r2SCAN+rVV10 gives amorphous Zn32.7Si11.5O55.8 (remark: a learned potential made the glass) an electronic dielectric constant of 3.29 and a static dielectric constant of 9.50.